Calculated properties

Ti2CTeSe (Cmcm) by optB88-vdW → enthalpy of mixing ΔH_mix from the I4/mmm end members Ti2CTe2 and Ti2CSe2 1.344 meV/atom
Ti4C2Te3Se (Amm2) by DFT (LDA) (remark: doubtful: it includes the strain energy of another functional's geometry) → enthalpy of mixing ΔH_mix from the I4/mmm end members Ti2CTe2 and Ti2CSe2 -2.007 meV/atom